Relaxed structures from a DFT study of interstitial Ta in Ga7AlAs8 (F-43m)

They can include metastable forms and reference structures, such as a clean host or a free molecule. Learned potentials proposed many of the starting structures, and made any amorphous part.

A periodic cell (Al4As32Ga28Ta, charge +1, net moment 2 μB), relaxed in DD-RSH-CAM with forces of up to 0.12 eV/Å left:
65
Lattice="0 11.3396 0 -11.3396 0 0 0 0 11.3396" pbc="T T T"
Al -0.003 5.636 0.004
As -7.185 1.324 1.353
As -1.407 1.416 1.407
As -4.26 4.235 1.352
As -9.905 4.258 1.424
As -7.082 7.092 1.403
As -1.373 7.136 1.372
As -9.929 9.914 1.417
As -4.251 9.93 1.427
Ga -5.758 2.727 2.637
Ga -2.825 0.021 2.826
Ga -11.311 2.805 2.814
Ga -8.464 5.672 2.831
Ga -2.744 5.75 2.756
Ga -5.678 8.497 2.823
Ga -11.32 8.511 2.862
Ga -8.54 11.296 2.883
As -4.246 1.458 4.244
Ta -4.215 4.254 4.218
As -9.921 1.416 4.273
As -1.337 4.239 4.256
As -7.013 4.271 4.265
As -9.901 7.072 4.251
As -4.311 7.099 4.311
As -7.066 9.918 4.259
As -1.425 9.929 4.25
Ga -5.668 0.022 5.668
Ga -8.469 2.834 5.664
Ga -11.316 5.681 5.691
Ga -8.522 8.527 5.663
Ga -2.823 8.497 5.678
Al -11.331 11.318 5.663
Ga -2.631 2.737 5.753
Al -5.789 5.821 5.788
As -4.267 4.273 7.014
As -7.085 1.413 7.087
As -9.905 4.243 7.075
As -1.403 7.091 7.082
As -9.93 9.929 7.091
As -4.259 9.919 7.067
As -1.355 1.327 7.183
As -7.187 7.15 7.187
Ga -5.663 2.834 8.47
Ga -11.311 2.851 8.523
Ga -2.831 5.673 8.466
Ga -11.336 8.502 8.51
Ga -5.663 8.525 8.522
Ga -8.503 11.338 8.503
Ga -2.882 11.299 8.54
Ga -8.551 5.642 8.553
As -9.921 1.407 9.921
As -4.272 1.418 9.923
As -7.072 4.244 9.907
As -1.425 4.259 9.907
As -4.252 7.07 9.904
As -7.091 9.927 9.929
As -1.417 9.914 9.928
As -9.953 7.078 9.953
Ga -2.816 2.81 11.317
Ga -8.522 2.852 11.309
Ga -5.688 5.679 11.323
Ga -8.511 8.503 11.336
Ga -2.863 8.513 11.321
Ga -11.338 11.333 11.337
Al -5.663 11.317 11.33

A periodic cell (Al4As32Ga28Ta, net moment 1 μB), relaxed in DD-RSH-CAM with forces of up to 0.10 eV/Å left:
65
Lattice="0 11.3396 0 -11.3396 0 0 0 0 11.3396" pbc="T T T"
Ga -5.661 5.65 0.015
Al -0.01 5.638 0.02
As -7.22 1.337 1.329
As -1.392 1.411 1.404
As -4.248 4.203 1.4
As -9.902 4.265 1.432
As -7.068 7.086 1.409
As -1.401 7.126 1.378
As -9.932 9.902 1.415
As -4.263 9.92 1.412
Ga -5.757 2.683 2.64
Ga -2.826 0.001 2.796
Ga -11.302 2.806 2.822
Ga -8.441 5.662 2.845
Ga -2.744 5.734 2.797
Ga -5.665 8.487 2.842
Ga -11.331 8.494 2.856
Ga -8.535 11.291 2.874
As -4.276 1.422 4.139
As -1.303 4.263 4.225
As -9.899 7.068 4.247
As -1.429 9.923 4.247
As -9.906 1.415 4.272
Ta -4.177 4.207 4.273
As -6.977 4.258 4.265
As -4.292 7.092 4.317
As -7.064 9.919 4.259
Ga -5.638 0.031 5.638
Al -0.01 -0.001 5.648
Ga -8.449 2.841 5.662
Ga -11.31 5.671 5.688
Ga -8.545 8.546 5.652
Ga -2.829 8.494 5.689
Ga -2.696 2.78 5.768
Al -5.755 5.82 5.806
As -7.054 1.42 7.079
As -9.892 4.245 7.081
As -4.315 4.376 7.093
As -1.39 7.092 7.085
As -7.211 7.159 7.149
As -4.259 9.922 7.075
As -9.946 9.952 7.082
As -1.388 1.355 7.15
Ga -8.491 0.009 8.482
Ga -5.647 2.849 8.483
Ga -11.328 2.857 8.502
Ga -2.823 5.697 8.491
Ga -11.33 8.507 8.511
Ga -5.679 8.51 8.501
Ga -2.879 11.303 8.538
Ga -8.533 5.649 8.555
As -9.93 1.41 9.893
As -4.27 1.409 9.93
As -7.068 4.244 9.922
As -1.424 4.256 9.917
As -4.267 7.075 9.911
As -7.093 9.925 9.919
As -1.421 9.91 9.929
As -9.954 7.072 9.959
Ga -2.824 2.804 11.332
Ga -8.55 2.862 11.293
Ga -8.503 8.495 11.338
Ga -2.879 8.507 11.32
Ga -11.331 11.331 11.328
Al -5.679 11.322 11.334

A periodic cell (Al4As32Ga28Ta, charge -1), relaxed in DD-RSH-CAM:
65
Lattice="0 11.3396 0 -11.3396 0 0 0 0 11.3396" pbc="T T T"
Al -5.657 0.015 0.026
Ga -5.669 5.639 0
Al -0.025 5.641 0.025
As -4.209 4.23 1.343
As -7.167 1.383 1.384
As -1.386 1.403 1.387
As -9.906 4.266 1.427
As -7.073 7.086 1.397
As -1.403 7.12 1.404
As -9.926 9.906 1.423
As -4.257 9.895 1.408
Ga -5.704 2.713 2.722
Ga -11.308 2.802 2.821
Ga -8.457 5.676 2.844
Ga -2.77 5.687 2.772
Ga -2.776 11.286 2.776
Ga -11.316 8.481 2.872
Ga -5.672 8.47 2.853
Ga -8.523 11.3 2.876
As -4.164 1.335 4.163
Ta -4.231 4.175 4.233
As -1.342 4.229 4.211
As -9.908 1.412 4.271
As -7.036 4.384 4.339
As -9.903 7.062 4.264
As -4.313 7.058 4.315
As -7.077 9.909 4.263
As -1.408 9.896 4.258
Ga -5.624 0.016 5.624
Ga -8.455 2.868 5.646
Al -0.026 0.015 5.658
Ga -2.722 2.712 5.705
Ga 0.001 5.639 5.67
Ga -8.55 8.54 5.676
Ga -2.852 8.47 5.673
Al -5.816 5.844 5.816
As -7.049 1.429 7.049
As -4.339 4.388 7.036
As -9.902 4.248 7.081
As -1.395 7.086 7.074
As -4.261 9.909 7.078
As -9.951 9.97 7.085
As -1.383 1.382 7.168
As -7.204 7.209 7.204
Ga -8.472 0.023 8.474
Ga -11.313 2.868 8.523
Ga -5.644 2.869 8.454
Ga -8.549 5.665 8.55
Ga -2.843 5.677 8.457
Ga -11.335 8.506 8.502
Ga -5.676 8.54 8.55
Ga -2.875 11.3 8.525
As -9.903 1.412 9.904
As -4.271 1.413 9.909
As -7.079 4.247 9.903
As -1.427 4.266 9.907
As -4.263 7.062 9.903
As -1.422 9.905 9.927
As -9.967 7.079 9.968
As -7.084 9.968 9.953
Ga -2.82 2.801 11.31
Ga -8.521 2.868 11.313
Ga -8.502 8.505 11.337
Ga -2.871 8.481 11.317
Ga -11.319 11.326 11.319

A periodic cell (Al4As32Ga28Ta, charge +2, net moment 3 μB), relaxed in HSE06:
65
Lattice="0 11.3396 0 -11.3396 0 0 0 0 11.3396" pbc="T T T"
As -4.335 4.186 1.342
As -9.845 10.011 1.325
As -7.092 1.428 1.406
As -1.427 1.424 1.409
As -9.918 4.252 1.392
As -7.094 7.098 1.412
As -1.422 7.097 1.404
As -4.27 9.947 1.393
Ga -2.961 5.548 2.701
Ga -11.208 8.638 2.695
Ga -8.489 0.04 2.848
Ga -2.862 0.005 2.804
Ga -11.318 2.836 2.796
Ga -8.511 5.653 2.8
Ga -5.672 8.535 2.8
Ga -5.705 2.819 2.851
As -4.256 1.419 4.242
As -1.417 4.248 4.239
As -7.098 4.269 4.244
As -9.923 7.091 4.242
As -4.268 7.093 4.247
Ta -1.427 7.101 4.236
As -7.093 9.923 4.238
As -1.425 9.93 4.241
As -9.946 1.421 4.252
Ga -5.704 0.03 5.646
Ga -8.492 2.82 5.642
Al -11.336 0 5.681
Ga -2.868 2.841 5.679
Al -5.678 5.655 5.681
Ga -8.512 8.535 5.68
Ga -11.224 5.554 5.779
Ga -2.966 8.636 5.79
As -7.095 1.429 7.081
As -1.424 1.428 7.065
As -4.273 4.248 7.087
As -7.096 7.094 7.066
As -1.421 7.098 7.086
As -9.918 9.943 7.082
As -9.865 4.187 7.152
As -4.338 9.996 7.156
Ga -8.506 0.014 8.497
Ga -2.823 0.034 8.515
Ga -5.68 2.833 8.505
Ga -0.031 2.817 8.52
Ga -8.493 5.701 8.517
Ga -2.866 5.654 8.493
Ga -11.319 8.538 8.495
Ga -5.707 8.487 8.521
As -9.922 1.428 9.911
As -4.262 1.417 9.917
As -7.097 4.259 9.906
As -1.425 4.27 9.91
As -9.947 7.089 9.917
As -4.254 7.093 9.915
As -7.092 9.938 9.908
As -1.427 9.923 9.912
Al -5.687 0.015 11.325
Ga -0.025 0.034 11.301
Ga -8.503 2.839 11.323
Ga -2.827 2.821 11.301
Al -11.335 5.655 11.336
Ga -5.704 5.693 11.306
Ga -8.486 8.493 11.294
Ga -2.865 8.533 11.331

A periodic cell (Al4As32Ga28Ta, charge +2, net moment 3 μB), relaxed in DD-RSH-CAM:
65
Lattice="0 11.3396 0 -11.3396 0 0 0 0 11.3396" pbc="T T T"
Al -11.337 5.655 -0.001
As -4.34 4.181 1.339
As -9.839 10.016 1.319
As -7.088 1.425 1.402
As -1.428 1.424 1.411
As -9.92 4.254 1.387
As -7.095 7.098 1.414
As -1.419 7.093 1.407
As -4.274 9.95 1.389
Ga -2.965 5.544 2.697
Ga -11.204 8.643 2.69
Ga -8.488 0.042 2.85
Ga -2.861 0.001 2.805
Ga -11.319 2.839 2.796
Ga -8.514 5.653 2.801
Ga -5.67 8.533 2.801
Ga -5.706 2.818 2.853
As -4.254 1.419 4.241
As -7.095 4.274 4.246
As -1.416 4.254 4.24
As -9.93 7.091 4.241
Ta -1.426 7.101 4.236
As -7.093 9.921 4.239
As -1.422 9.927 4.243
As -9.951 1.418 4.257
As -4.265 7.089 4.25
Ga -5.703 0.031 5.645
Ga -8.491 2.82 5.64
Ga -2.868 2.843 5.679
Al -5.677 5.656 5.68
Ga -8.517 8.533 5.68
Al -11.338 11.336 5.68
Ga -11.219 5.55 5.784
Ga -2.97 8.641 5.793
As -7.096 1.429 7.08
As -1.419 1.425 7.06
As -4.277 4.251 7.085
As -7.092 7.092 7.061
As -1.422 7.097 7.079
As -9.92 9.949 7.081
As -9.861 4.181 7.158
As -4.342 9.999 7.161
Ga -8.504 0.014 8.499
Ga -2.822 0.036 8.516
Ga -5.681 2.832 8.505
Ga -0.033 2.816 8.522
Ga -8.492 5.703 8.517
Ga -2.865 5.654 8.491
Ga -11.32 8.536 8.491
Ga -5.708 8.486 8.523
As -9.922 1.427 9.91
As -4.264 1.414 9.921
As -7.098 4.26 9.906
As -1.422 4.276 9.913
As -9.952 7.085 9.921
As -4.252 7.093 9.914
As -7.088 9.941 9.912
As -1.426 9.921 9.912
Al -5.687 0.015 11.325
Ga -0.026 0.036 11.3
Ga -8.503 2.838 11.322
Ga -2.825 2.822 11.3
Ga -5.704 5.695 11.305
Ga -8.485 8.492 11.293
Ga -2.864 8.531 11.333
